DFT results

With r²SCAN, we obtain for Cu$_{5}$Al$_{4}$ (I4/mmm) (-3% uniaxial strain along [100]) a DOS near E$_{F}$ (about ±0.2 eV) of 0.282 states/eV per atom, an elastic strain energy of 5.308 meV atom⁻¹ and an applied uniaxial stress (σ > 0 for tension) of -5.062 GPa.

With r²SCAN, we obtain for Rb$_{5}$LiSbAs (R3m) a harmonic mean of the directional hole effective masses of 1.368 m0.

With MN12-SX, we obtain for RaPtCl$_{6}$ (R-3m) (+1.5% biaxial strain in the (0001) plane) a calculated E$_{g}$^dir of 3.354 eV and a median photon energy hν for optical transitions of 9.416 eV.

With SOGGA, we obtain for Ce$_{2}$Cu$_{2}$O$_{2}$TeS (Imma) an atomic volume of 16.8 Å³/atom.